Calculated properties

formula & case & functional & remark & relative energy with respect to the ferroelectric Pca2_1 phase [meV per formula unit] \\
\hline
P42/nmc-phase Hf0.5Zr0.5O2 with 6.25% Sc cation substitution, charge-compensated by vacancies on 1.56% of O sites, plus uncompensated vacancies on another 3.12% of O sites & stress-free, one quasi-random Hf15Zr15Sc2O61 cell & HSE06 on r2SCAN+rVV10 geometries & the same calculation in r2SCAN+rVV10 missed its lab check & 22.0 \\
(Ga, Nb):ZrO2, antipolar orthorhombic Pbca, Ga/(all cations) = 3.12%, Nb/(all cations) = 3.12% & stress-free, one quasi-random Zr30GaNbO64 cell & GGA-PBEsol & not checked against measurements & -6.8 \\
antipolar orthorhombic ZrO2 (Pbca) with 6.25 cat.% La, 6.25 cat.% Ga and charge-compensating oxygen vacancies (3.12% of O sites) & stress-free, one quasi-random Zr28La2Ga2O62 cell & r²SCAN & not checked against measurements; the polar phase is strongly distorted & 5.0 \\
tetragonal (P42/nmc) ZrO2 with Er on 6.25% of the cation sites and compensating vacancies on 1.56% of the O sites & stress-free, one quasi-random Zr30Er2O63 cell & r²SCAN & the same calculation in r2SCAN+rVV10 missed its lab check & 4.5 \\
antipolar orthorhombic (Pbca) Hf0.5Zr0.5O2 with Mn on 9.38% of the cation sites and compensating vacancies on 4.69% of the O sites & stress-free, one quasi-random Zr15Hf14Mn3O61 cell & DFT-LDA & not checked against measurements & -16.5 \\
tetragonal (P42/nmc) ZrO2 with Sc on 6.25% of the cation sites and F on 3.12% of the anion sites & stress-free, one quasi-random Zr30Sc2O62F2 cell & DFT-LDA & the same calculation in r2SCAN+rVV10 missed its lab check & 16.5 \\
(Gd, Nb):HfO2, antipolar orthorhombic Pbca, Gd/(all cations) = 12.5%, Nb/(all cations) = 12.5% & stress-free, one quasi-random Hf24Gd4Nb4O64 cell & r²SCAN & not checked against measurements & -8.2 \\
tetragonal (P42/nmc) ZrO2 with Si on 3.12% of the cation sites and uncompensated vacancies on 1.56% of the O sites & stress-free, one quasi-random Zr31SiO63 cell & r²SCAN & the same calculation in r2SCAN+rVV10 missed its lab check & -3.9 \\